Calculated properties

Cu4Zn2Ge2S4Te3Se [P1]
functional: HSE06
ΔH_mix relative to Cu2ZnGeS2Te2 (C2) and Cu2ZnGeS2Se2 (C2): 6.292 meV atom⁻¹